Simulation summary

[B3LYP-D4/C-PCM with no outer waters] [Ga(C9H6NO)(H2O)4]2+ in water, octahedral, singlet, ligand bound by 1 phenolic O and 1 ring N; ligand, in any protonation state: 8-hydroxyquinolinate: O-H bond length of the most positive H = 0.974 Å, zero-point energy = 608.6 kJ/mol, coordination number of Ga = 6
[LAK on r2SCAN geometries] a-InGaZnO (In:Ga:Zn = 4:2:3), O atom (bonded to 2 In and 1 Zn; 3.05 Å from the defect) at an O vacancy (charge +2; the missing O was bonded to 2 In, 1 Ga and 1 Zn; nearest metals In at 2.1 Å, Zn at 2.3 Å, Ga at 2.5 Å, In at 2.7 Å and In at 3.4 Å) (remark: such values missed their lab check; a learned potential made the glass): quadrupole coupling C_Q of ¹⁷O = 5.03 MHz
[r2SCAN on HSE06 geometries] β-Ga2O3 (C2/m), vacancy–C defect pair (V_O–C_O), charge -1, spin 1/2, on the O site with 3 Ga at a mean 1.91 Å and the O site with 4 Ga at a mean 2.01 Å, about Cs symmetry, nucleus: O with 3 Ga at 1.84 to 1.94 Å, 3.27 Å from the atom with the most spin, mean of 2 alike (remark: this charge is never the stable one): quadrupole coupling eQVzz/h of ¹⁷O = 4.83 MHz, net spin on the atom (in its Voronoi cell) = 0.024 electrons
[DFT-r2SCAN] AlCTi2 (P6_3/mmc), vacancy-mediated Y diffusion, on Al's site, paired with a vacancy of Al (remark: not checked against measurements; activation energies built on it missed their lab check): migration barrier (within the (001) plane) = 0.79 eV, top of the highest hop in which the guest moves (above the lowest guest-vacancy pair) = 0.35 eV
[r2SCAN+rVV10 + SOC] F adatom on free-standing monolayer SnSe (puckered) (remark: one charge is never the lowest in HSE06 (negative U); such values missed their lab check): transition level above valence band (+1/0) = 0.32 eV, transition level below conduction band (+1/0) = 0.98 eV, transition level relative to the vacuum level (+1/0) = -4.33 eV, transition level above valence band (0/-1) = 0.31 eV, transition level below conduction band (0/-1) = 0.99 eV, transition level relative to the vacuum level (0/-1) = -4.33 eV
[DFT-HSE06] 4H-CSi, Mg–Mg defect pair (Mg_Si–Mg_Si), 4H polytype, charge 0, spin 2, on the hexagonal site of Si and the quasi-cubic site of Si, about C1 symmetry, nucleus: C with 3 Si at 1.82 to 1.84 Å and 1 Mg at 2.08 Å, 3.21 Å from the atom with the most spin (remark: a state with opposed spins is lower; the ground state is unsure): principal ¹³C hyperfine value (smallest in size) = 1.99 MHz, principal ¹³C hyperfine value (middle in size) = 2.77 MHz, principal ¹³C hyperfine value (largest in size) = 16.5 MHz, core-polarization part of the isotropic ¹³C hyperfine coupling = -5.74 MHz
[r2SCAN+rVV10//rev-vdW-DF2] the reaction MoCl5* → MoCl4* + Cl* on Si-terminated tetragonal MoSi2(112) precovered with 5.6 I per nm², 1.24 nm² cell (remark: the same calculation in rev-vdW-DF2 missed its lab check on clean surfaces' barriers; the surface itself rearranges; the layer rearranges into a higher form than its reference, and a lower one may exist; the search may have missed a lower arrangement of the layer; it binds differently on the clean surface): energy of the transition state less that on the clean surface, both relative to the gas = 2.59 eV
[transition-state theory on rev-vdW-DF2//r2SCAN+rVV10] a-Ta2O5 surface, OH coverage 4.7 nm⁻², reaction O-AlMe(OiPr)* + H2O → O-Al(OH)(OiPr)* + CH4 (co-reactant's ligand exchange; following O-H* + AlMe2(OiPr) → O-AlMe(OiPr)* + CH4; the grafted Al is bonded to one O and one OH of the surface), 1.27 nm² cell (remark: r2SCAN+rVV10 missed its lab check on barriers; one patch of a glass that a learned potential made): log10 of the rate constant of crossing the barrier in s⁻¹ (from the adsorbed state, 300 °C) = 5.2, log10 of the rate constant of crossing the barrier in s⁻¹ (from the adsorbed state, 400 °C) = 6.3
[PBE0-D3(BJ)/SMD//B3LYP-D4] the aqueous cleavage of the Si-P bond of SiH2(OH)-PH2 (a cluster model of phosphorus-doped silicon) by acid hydrolysis with H3O⁺, 3 further explicit waters, etchant at 1 mol/L, direct path with no adduct (remark: this method missed its lab check; probably too high, as the hydronium must stay beside the bond): Gibbs energy of the reactant complex relative to the separated reactants (25 °C) = 29.2 kJ/mol, Gibbs energy of the first transition state relative to the separated reactants (H transfer, 25 °C) = 65.4 kJ/mol, Gibbs energy of the intermediate relative to the separated reactants (with the bond whole, 25 °C) = 58.7 kJ/mol, Gibbs energy of the product complex relative to the separated reactants (25 °C) = -28.8 kJ/mol
[ωB97X-D3(BJ)] pre-reaction complex of the gas-phase ligand exchange WBr5 + TiCl4 → WBr4Cl + TiBrCl3, doublet: Ti-Br distance (bond that the reaction forms) = 3.85 Å, Ti-Br Mayer bond order (bond that the reaction forms) = 0.02
[PBEsol at r2SCAN's lattice] HfZrO4 (Pc), N on O's site next to W on Hf's site, polar orthorhombic phase, Hf and Zr in alternate (001) planes, charge +3, at a 3-fold site of O, C1 symmetry, local vibrational mode: the highest of 2, mainly a stretch of W-N (remark: its lab check passed, but had no case like this; the structure may be metastable in r2SCAN): harmonic wavenumber = 901 cm-1
[rev-vdW-DF2] CNH adsorbed on Si-terminated IrSi(011) (b < a < c) precovered with 15.3 Si nm⁻², 1.57 nm² cell (remark: the surface itself rearranges; an adsorbed state may be short-lived; the layer is metastable): net Bader charge on the adsorbate = -1.90 e, work function change on adsorption = -0.09 eV, highest harmonic wavenumber of the adsorbate = 3263 cm-1
[optB86b-vdW on r2SCAN geometries] IrO2 (P4_2/mnm), Ge incorporated on the Ir sublattice (Ge_Ir) (remark: not checked against measurements): solution energy (against bulk Ge and bulk Ir) = -2.13 eV
[ωB97M-V/SMD//B3LYP-D4] 2nd intermediate in Si-N cleavage with OH⁻(aq) as the etching species and the SiF3-N(CH3)SiH3 cluster standing in for SiCN, 3 further explicit waters, etchant at 1 mol/L, associative path; at this point: adduct: Si-N Wiberg bond order (bond to the leaving group) = 0.40, intrinsic atomic orbital charge on the central Si = 1.98 e, intrinsic atomic orbital charge on the leaving N = -0.80 e, Si-O Wiberg bond order (new bond) = 0.85
[RPBE ΔSCF on r2SCAN+rVV10 geometries] pristine Co(0001), B atom (in BCl2; bonded to 2 Cl, and to 3 Co of the surface) of the adsorbed product of the step BCl3 → BCl2* + Cl*, coverage 1.19 per nm² (remark: its lab check passed, but had no case like this; the product may have lower forms): core-level B 1s binding energy (from the Fermi level, calibrated to one measured line) = 190.59 eV
[PBEsol + Landauer transport] Σ11 (113)[1-10] symmetric tilt grain boundary in L1₂ Al3Sc with Ti at the Sc site, 0.9 solute atoms per nm² (remark: the same calculation in r2SCAN missed its lab check on pure metals' clean boundaries; may not be converged): specific resistance added to the clean boundary's = -0.010 fΩ m², specific resistance = 1.71 fΩ m², mean electron reflection probability = 49.5 %, Landauer conductance per area = 0.2902 ×10¹⁵ S/m²
[DFT-r2SCAN] amorphous In-Zn oxide (In:Zn = 1:1), O atom (bonded to 3 In and 1 Zn at 1.99 to 2.28 Å), defect-free, quenched sample 5 (remark: such values missed their lab check; a learned potential made the glass): quadrupole coupling C_Q of ¹⁷O = -1.92 MHz, field-gradient asymmetry η = 0.53
[PBE0-D3(BJ)/SMD//B3LYP-D4] the aqueous cleavage of the Si-O bond of Si(OH)3-OSi(OH)3 (a cluster model of SiO2) by H3PO4, 2 further explicit waters, etchant at 1 mol/L, an alternative to the lowest path found, associative path (remark: this method missed its lab check): Gibbs energy barrier at 25 °C (largest rise from the reactants or any minimum reached first) = 71.2 kJ/mol
[HSE06-D3(BJ)//r2SCAN+rVV10] biaxially strained (−3.0%) clean Si(001)-(2×1), reaction In (second layer) + Si (top layer) → In (top layer) + Si (second layer) (direct exchange between the top two layers; the two bonded atoms swap places directly, with no adatom or vacancy to help), 2.22 nm² cell (remark: not checked against measurements; its electronic state is in doubt; the surface rearranged as it relaxed): reaction energy = -0.94 eV
[PBE0-D3(BJ) on r2SCAN+rVV10 geometries] borosilicate glass with four B to 15 Si (modelled as Si30B8O72), reaction Si-O + HCl → Si-Cl + H-O of one molecule with one Si-O bond, lowest found in a search over such bonds (remark: the same calculation in r2SCAN+rVV10 missed its lab check on reaction energies; the glass is a bond-switching model): reaction energy (from the free gas and the empty glass, negative if favourable) = -0.36 eV
[LDA on r2SCAN+rVV10 geometries] freestanding (011)-oriented ZrO2 thin film 8 cation layers thick, cut from the ferroelectric orthorhombic Pca2_1 phase, polar axis c, with 2 H2O taken up on each face per 38 Å² cell (remark: the same calculation in r2SCAN+rVV10 missed its lab check; includes the effect of the field from its faces' net charge; the bare film is only metastable; it may have no barrier to the lower form; only metastable): energy change from the bare film (per H2O taken up, negative if favorable) = -1.868 eV
[r2SCAN molecular dynamics] Si(100)-(2×1), with one H on each dimer atom, then modified (added HCl: 5.1 per nm²), recoil ejection of H from the surface, kick along the outward normal to the H atom, which has 1 H-Si bond to the surface and lies 1.55 Å below the highest atom, 1.18 nm² cell at 0 K (remark: this method missed its lab check on differences between elements' cohesive energies; from the kinematics of one elastic head-on hit from behind, so not a sputtering threshold): minimum He ion energy to give the threshold recoil = 6.25 eV, minimum Ne ion energy to give the threshold recoil = 22.2 eV, minimum Ar ion energy to give the threshold recoil = 41.8 eV, minimum Kr ion energy to give the threshold recoil = 85.5 eV, minimum Xe ion energy to give the threshold recoil = 133 eV, minimum electron energy to give the threshold recoil = 1.84 keV
[DD-PBE0 on HSE06 geometries] quartz (O2Si) (P3_221), Li–B defect pair (Li_i–B_Si), charge -1, spin 1/2, about C1 symmetry, nucleus: B with 4 O at 1.43 to 1.50 Å and 1 Li at 2.42 Å, part of the defect, 4.84 Å from the atom with the most spin (remark: this charge is never the stable one): isotropic ¹¹B hyperfine coupling a = 0.49 MHz, axial ¹¹B hyperfine coupling b (A∥ = a + 2b) = 0.38 MHz, quadrupole coupling eQVzz/h of ¹¹B = -0.69 MHz, net spin on the atom (in its Voronoi cell) = 0.000 electrons
[r2SCAN with half a core hole] amorphous GaZnO_x (Ga/Zn = 5/1), O atom (neighbours Ga at 1.89 Å (which has 4 O), Ga at 1.91 Å (5 O), Ga at 2.05 Å (5 O); 2.55 Å from the defect) at an O vacancy (charge +2; the missing O was bonded to 3 Ga and 1 Zn; nearest metals Ga at 1.9 Å, Ga at 2.3 Å, Zn at 2.5 Å, Ga at 2.8 Å and Ga at 3.0 Å), 1 eV broadening, energy scale calibrated to ZnO's measured peak (remark: not checked against measurements; a learned potential made the glass; includes a lasting rearrangement of the glass): peak cross-section of the O K-edge absorption (the only peak) = 1.57 Mb